Computed values

Formula  Space group  Method  Density [g/cc]  Decomposition energy ΔE_d (compound minus competing phases) [meV atom⁻¹]  Cohesive energy [eV atom⁻¹]  Density of states at the Fermi level [per eV per atom]
NaSn6Ge24MoTe32  R3m  r²SCAN+rVV10  6.12  59  3.30  0.00